According to r²SCAN+rVV10, cubic LiInO2 [Fd-3m, No. 227] has an energy of formation of -1.97 eV per atom.
At the DFT (r2SCAN) level, monoclinic Tl8HfMo6O24 [C2/m, No. 12] shows an energy of formation of -1.94 eV per atom.
According to DFT (r2SCAN), rhombohedral NaInO2 [R-3m, No. 166] has an energy of formation of -1.88 eV per atom.
At the DFT (r2SCAN) level, Li2O [P-31m] shows an energy of formation of -1.85 eV per atom. As measured, Li2O (cubic, Fm-3m) has a formation enthalpy of -597.9 kJ/mol (298.15 K).